First-principles data

DFT (PBEsol) run on monoclinic Sn4O5 [C2/m, No. 12] finished: volume = 15.7 Å³ per atom
MS-B86bl run on K2CaH4 [I4/mmm] finished: volume = 21.1 Å³ per atom
PET-OMat-S (machine-learned potential) run on monoclinic Ta2NbVC3 [Cm, No. 8] finished: volume = 12.1 Å³ per atom
DFT (PBEsol) run on tetragonal CrPt4NiP [P4/mmm, No. 123] finished: density of states within about 0.2 eV of the Fermi level = 0.875 states/eV per atom, spin polarisation near the Fermi level = 85.05 %, shear modulus (Hill average) = 79.23 GPa, Young's modulus (Hill average) = 214.0 GPa, elastic constant C11 = 327.3 GPa, elastic constant C12 = 220.5 GPa
HSE06+BSE run on orthorhombic YbI2 [Pnnm, No. 58], +5.4% [001]/[100] shear strain finished: reflectance at 589 nm = 14.26 %, refractive index at 589 nm = 2.214
mTASK run on tetragonal SmAg2Ge2 [I4/mmm, No. 139], biaxial ε_∥ = -2%, (001) plane finished: magnetic moment = 1.13 μB per atom
DFT (PBEsol) run on hexagonal RhCo7 [P-6m2, No. 187] finished: lowest optical phonon at the zone centre (negative if imaginary) = 122.9 cm⁻¹
DFT (PBEsol) run on tetragonal BaCu2O2 [I41/amd, No. 141], uniaxial strain ∥ [001]: +3%, transverse dimensions constant finished: energy relative to the unstrained cell = 5.539 meV/atom, uniaxial stress, positive in tension = 4.202 GPa
PET-OMat-S (machine-learned potential) run on rhombohedral ordered Sn0.125Ge0.5625Si0.3125 [R3m, No. 160] finished: volume = 24.1 Å³ per atom
r2SCAN meta-GGA run on ordered PtS0.5Se1.5, two-dimensional crystal finished: formation energy = -0.44 eV per atom
DFT-LDA run on Zn3Sb2 [C2/m], -1.2% biaxial strain in the (010) plane finished: volume = 22.8 Å³ per atom
DD-RSH-CAM run on rhombohedral HoOF [R-3m, No. 166] finished: calculated band gap = 7.78 eV
GFN1-xTB (tight binding) run on Ga6PAs5 [C2] (remark: without LO-TO splitting) finished: highest zone-center phonon = 300 cm⁻¹
rMS-RPBEl run on tetragonal V7Rh [I4/mmm, No. 139], biaxial ε_∥ = -2%, (001) plane finished: volume = 13.0 Å³ per atom
WC run on Ti3VAl2N2 [P-6m2] (remark: doubtful: it includes the strain energy of another functional's geometry) finished: energy relative to the P3m1 order = 0.098 meV/atom
r2SCAN meta-GGA run on tetragonal ordered Mn3Si0.5Ge0.5C [I-42m, No. 121], biaxial ε_∥ = +2%, (001) plane finished: calculated band gap = 0.00 eV
HSEsol run on tetragonal UNTe [P4/nmm, No. 129] finished: calculated band gap = 0.00 eV
HISS run on monoclinic C14H18Ag2Cl4N2 [C2/m, No. 12], biaxial ε_∥ = +1.5%, (001) plane finished: calculated smallest direct gap = 1.933 eV, hole mass (harmonic mean over directions) = 3.272 m_e
PET-OMat-S (machine-learned potential) run on hexagonal NbVN2 [P-6m2, No. 187] finished: volume = 9.9 Å³ per atom
PET-OMat-S (machine-learned potential) run on ScPdNiGa [P63mc] finished: formation energy = -0.69 eV per atom
GW (G₀W₀@r²SCAN) run on rhombohedral ordered PbCdS1.5Se0.5 [R3m, No. 160] finished: calculated band gap = 1.24 eV
r2SCAN meta-GGA run on monoclinic MgHg2Te3 [Cc, No. 9] finished: transverse speed of sound in a polycrystal = 1.463 km/s, elastic Debye temperature = 149.7 K
DFT (PBEsol) run on monoclinic BaTa2Sb2O11 [Cm, No. 8], keeping the SrTa2Sb2O11 lattice finished: electron effective mass = 0.51 electron masses
HSE06 hybrid DFT run on monoclinic Mo5Ir3Ni2 [Cm, No. 8], at p = 10 GPa finished: calculated band gap = 0.00 eV
r2SCAN meta-GGA run on Sc2SiSe [R-3m], -1.5% uniaxial strain along [11-20] finished: density of states within about 0.2 eV of the Fermi level = 0.195 states/eV per atom, mean Fermi velocity = 5.393 10⁵ m/s, energy relative to the unstrained cell = 1.536 meV/atom, uniaxial stress, positive in tension = -1.495 GPa
HSEsol run on orthorhombic CrMnAs2 [Pmn21, No. 31] (remark: doubtful: it relaxed to a cell whose proportions differ from the given one's by over 8%) finished: volume = 17.1 Å³ per atom
DFT-LDA run on cubic V2Ti2O7 [Fd-3m, No. 227], keeping the Al2Ti2O7 lattice finished: density of states within about 0.4 eV of the Fermi level = 0.444 states/eV per atom, spin polarisation near the Fermi level = 80.83 %, largest spin moment on one atom = 1.843 μB
r2SCAN meta-GGA run on tetragonal PbNbNO2 [P4/mmm, No. 123], at p = 3 GPa finished: volume = 13.2 Å³ per atom
r2SCAN meta-GGA run on monoclinic Ca2IrAlO6 [C2/m, No. 12] finished: magnetic moment = 0.20 μB per atom
DFT (PBEsol) run on monoclinic Pb3Zn3SeTe5 [Cm, No. 8] (remark: doubtful: the gap is so narrow that the bands may be inverted) finished: hole mass (harmonic mean over directions) = 0.327 m_e
TASK run on trigonal HfZrTiSe6 [P312, No. 149] finished: calculated smallest direct gap = 1.148 eV
r²SCAN+rVV10 run on tetragonal NiPd5Si3 [I-4m2, No. 119], under uniaxial strain of -0.5% in the [100] direction finished: density of states within about 0.2 eV of the Fermi level = 0.457 states/eV per atom, energy relative to the unstrained cell = 0.228 meV/atom, uniaxial stress, positive in tension = -0.825 GPa